At the r2SCAN meta-GGA level, the titanium tantalum gold germanide TiTa5AuGe (space group Pmm2, orthorhombic) shows a formation energy per atom of -0.16 eV atom⁻¹.